| Formula | Case | Functional | Remark | Orders of magnitude by which uptake on Mo(110) is faster than on SiOCH at 250 °C | Orders of magnitude by which uptake on Mo(110) is faster than on SiOCH at 350 °C |
|---|---|---|---|---|---|
| bare Mo(110) versus methylated amorphous SiO2 (a model of SiOCH), with 2.8 Si-CH3 and 1.4 OH per nm² | initial uptake of bis(ethylcyclopentadienyl)ruthenium after the inhibitor ethanol (100 Pa; a full layer wherever it stays), precursor at 10 Pa | transition-state theory on optB88-vdW//r2SCAN+rVV10 (no better than guessing on published processes) | r2SCAN+rVV10 missed its lab check on sticking probabilities; first steps on ideal surfaces, not a film's selectivity; one patch of a glass that a learned potential made; the slab may have a lower form; this approach missed its lab check on selectivity; uptake on Mo(110) is rough; uptake on SiOCH is rough | 4.9 | 3.3 |